Calculated properties

Compound  Space group  Theory  Remark  Formation enthalpy [eV/atom]
Mn₂RuV  P4/mmm  PET-OMat-S (machine-learned potential)  not the ground state  -0.03